Computed values

## ZrCuGa in F-43m, no. 216, (1 1 0) facet, 12.5 Å thick
LDA results
N(E) within ~0.2 eV of EF: 0.479 states/eV per atom

## SrPdIn4 in P2_1/m, no. 11, (1 0 0) facet, 4.4 Å thick
PBEsol results
N(E) within ~0.2 eV of EF: 0.665 states/eV per atom